First-principles data

ScZr₅N₆ in C2/m, no. 12
functional: GGA-PBEsol
volume: 11.7 Å³/atom

Ca₃La₂ in R-3m, no. 166
functional: GGA-PBEsol
volume: 37.9 Å³/atom

Ca₂LaYGa₄Si₂Ge₂ in C2/m, no. 12
functional: r²SCAN
volume: 22.1 Å³/atom

ordered AlP₀.₇₅As₀.₂₅ in P3m1, no. 156
functional: HSE
volume: 21.0 Å³/atom

GaAlSSe₂ in Cc, no. 9
functional: r²SCAN
volume: 24.3 Å³/atom

Co2MgSi in Immm
functional: GGA-PBEsol
volume: 11.2 Å³/atom

EuNiSi₂ in Cmcm, no. 63
functional: r²SCAN
remark: not the ground state
volume: 17.2 Å³/atom

Sr2TaNbN2O4 in I4
functional: r²SCAN
volume: 13.3 Å³/atom